First-principles data

| Compound | Case | Method | Remark | Result |
|---|---|---|---|---|
| GaN(0001) with θ(OH) = 0.75 and θ(H2O) = 0.25 per top-layer Ga atom | reaction O-H* + MoF6 → O-MoF5* + HF, slab cell with a surface area of 1.05 nm² | r2SCAN+rVV10 | this method missed its lab check on barriers; a higher saddle may lie on the way; the polar slab has an unscreened field; the slab has a lower form | TS energy relative to separated reactants -1.12 eV |
| hydroxylated m-HfO2(-111) (2.3 terminal OH/nm², 2.3 bridging OH/nm²) | reaction O-H* + Hf(NMe2)4 → O-Hf(NMe2)3* + HNMe2 (Hf(NMe2)4 = tetrakis(dimethylamido)hafnium) at a full inhibitor layer of (dimethylamino)trimethylsilane (bound by SiMe3(NMe2) + H* → SiC3H9* + C2H7N; 3.1 per nm²), slab cell with a surface area of 1.31 nm² | HSE06-D3(BJ)//r2SCAN+rVV10 | not checked against measurements; from a constrained structure, not a true saddle | TS energy relative to separated reactants 3.77 eV; transition-state energy relative to the adsorbed state 4.52 eV; increase in TS energy caused by the inhibitor, relative to the uninhibited surface, each at its best site 6.66 eV |
| clean TiN(100) | reaction RuO4 → RuO3* + O* at a full inhibitor layer of benzaldehyde (bound by benzaldehyde → benzaldehyde*; 2.2 per nm²), less one molecule per cell,, slab cell with a surface area of 1.78 nm² | optB88-vdW//r2SCAN+rVV10 | not checked against measurements; from a constrained structure, not a true saddle; its electronic state is in doubt | TS energy relative to separated reactants -6.14 eV; increase in TS energy caused by the inhibitor, relative to the uninhibited surface, each at its best site -0.07 eV |
| clean Cu(111) | reaction Ru(tmm)(CO)3 → Ru(tmm)(CO)2* + CO* (Ru(tmm)(CO)3 = tricarbonyl(trimethylenemethane)ruthenium) at a full inhibitor layer of butanoic acid (bound by nPrCOOH → C4H7O2* + ½ H2; 6.1 per nm²), less one molecule per cell,, slab cell with a surface area of 1.48 nm² | rev-vdW-DF2//r2SCAN+rVV10 | not checked against measurements; an unconfirmed saddle; the inhibitors move aside, over an unknown barrier | TS energy relative to separated reactants 2.20 eV; transition-state energy relative to the adsorbed state 2.53 eV; increase in TS energy caused by the inhibitor, relative to the uninhibited surface, each at its best site 2.25 eV |
| amorphous Si3N4 with surface densities of 4.3 NH2 and 4.3 NH per nm² | reaction N-H* + MoCp2H2 → N-MoH(C5H5)2* + H2 (MoCp2H2 = bis(cyclopentadienyl)dihydridomolybdenum) at a full inhibitor layer of acetic acid (bound by AcOH + NH2* → C2H3O2* + NH3; 4.3 per nm²), slab cell with a surface area of 1.16 nm² | rev-vdW-DF2//r2SCAN+rVV10 | not checked against measurements; a spectator ligand has slipped on or left its metal; an unconfirmed saddle; its edge-sharing tetrahedra may be unusually reactive; one patch of a glass that a learned potential made; the slab has a lower form | TS energy relative to separated reactants 2.50 eV; transition-state energy relative to the adsorbed state 3.25 eV; increase in TS energy caused by the inhibitor, relative to the uninhibited surface, each at its best site 0.68 eV |
| W(110), with half a layer of O in threefold hollows (2×1) | reaction Hf(NMe2)4 → C8H23HfN4* + H* (by C-H scission, on the surface's metal atoms; Hf(NMe2)4 = tetrakis(dimethylamido)hafnium) at a full inhibitor layer of butanethiol (bound by BuSH → C4H9S* + ½ H2; 5.3 per nm²), less one molecule per cell,, 1.70 nm² cell | rev-vdW-DF2//r2SCAN+rVV10 | not checked against measurements; the reference layer relaxed to a lower form | TS energy relative to separated reactants 1.59 eV; transition-state energy relative to the adsorbed state 2.12 eV; increase in TS energy caused by the inhibitor, relative to the uninhibited surface, each at its best site 3.49 eV |
| clean Ru(0001) | reaction Hf(MeCp)2Me2 → Hf(MeCp)Me2* + MeCp* (Hf(MeCp)2Me2 = dimethylbis(methylcyclopentadienyl)hafnium) at a full inhibitor layer of butanethiol (bound by BuSH → C4H9S* + ½ H2; 5.7 per nm²), less one molecule per cell,, slab cell with a surface area of 1.57 nm² | rev-vdW-DF2//r2SCAN+rVV10 | not checked against measurements; from a constrained structure, not a true saddle | TS energy relative to separated reactants 5.24 eV; transition-state energy relative to the adsorbed state 5.87 eV; increase in TS energy caused by the inhibitor, relative to the uninhibited surface, each at its best site 7.60 eV |
| amorphous SiO2 surface with an OH density of 4.1 nm⁻² | reaction O-[C3H9Si]* + LaCp3 → O-La(C5H5)2* + [C3H9Si]C5H5 (LaCp3 = tris(cyclopentadienyl)lanthanum) at a full inhibitor layer of (dimethylamino)trimethylsilane (bound by SiMe3(NMe2) + H* → SiC3H9* + C2H7N; 2.8 per nm²), less one molecule per cell,, slab cell with a surface area of 1.45 nm² | ωB97M-V//r2SCAN+rVV10 | not checked against measurements; one patch of a glass that a learned potential made; the slab has a lower form | TS energy relative to separated reactants 1.96 eV; transition-state energy relative to the adsorbed state 3.17 eV; E(adsorbed products) − E(separated reactants) 0.55 eV; reaction energy between isolated reactants and isolated products 0.56 eV |
| ZnO(0001) (wurtzite, hydroxylated, bridging OH 5.6/nm²) | reaction O-H* + Ru(EtCp)2 → O-Ru(EtCp)* + EtCpH (Ru(EtCp)2 = bis(ethylcyclopentadienyl)ruthenium) at a full inhibitor layer of aniline (bound by aniline + OH* → C6H6N* + H2O; 4.9 per nm²), slab cell with a surface area of 1.44 nm² | HSE06-D3(BJ)//r2SCAN+rVV10 | not checked against measurements; from a constrained structure, not a true saddle; its electronic state is in doubt; the polar slab has an unscreened field | TS energy relative to separated reactants 10.09 eV; transition-state energy relative to the adsorbed state 10.90 eV; increase in TS energy caused by the inhibitor, relative to the uninhibited surface, each at its best site 9.12 eV |
| O-Ru(C5H5)*-bearing amorphous Al2O3 (7.2 OH per nm²) from O-H* + Ru(C5H5)2 → O-Ru(C5H5)* + C5H6 | reaction Ru(C5H5)* + H2 → RuH(C5H5)* + H* (with that H on an atom that held the fragment), slab cell with a surface area of 1.11 nm² | rev-vdW-DF2//r2SCAN+rVV10 | not checked against measurements; one patch of a glass that a learned potential made; the slab has a lower form | TS energy relative to separated reactants 0.86 eV; E(adsorbed products) − E(separated reactants) 0.23 eV |
| pristine NiSi(010) in the Pnma setting, where b is the smallest lattice parameter | reaction Ru(tmm)(CO)3 → Ru(tmm)(CO)2* + CO* (Ru(tmm)(CO)3 = tricarbonyl(trimethylenemethane)ruthenium) at a full inhibitor layer of butanethiol (bound by BuSH → C4H9S* + H*; 4.4 per nm²), less one molecule per cell,, slab cell with a surface area of 1.13 nm² | optB88-vdW//r2SCAN+rVV10 | not checked against measurements; the reference layer relaxed to a lower form; the slab has a lower form | TS energy relative to separated reactants 1.87 eV; transition-state energy relative to the adsorbed state 2.25 eV; increase in TS energy caused by the inhibitor, relative to the uninhibited surface, each at its best site 3.01 eV; E(adsorbed products) − E(separated reactants) 0.54 eV |
| O-precovered Mo(110) (θ = 0.5 ML, threefold hollows, 2×1 structure) | reaction MoO2Cl2 → MoOCl2* + O* at a full inhibitor layer of aniline (bound by aniline → C6H6N* + ½ H2; 3.9 per nm²), slab cell with a surface area of 1.82 nm² | rev-vdW-DF2//r2SCAN+rVV10 | not checked against measurements; the top may be a constrained point on the way into the layer | TS energy relative to separated reactants 0.68 eV; increase in TS energy caused by the inhibitor, relative to the uninhibited surface, each at its best site 2.52 eV |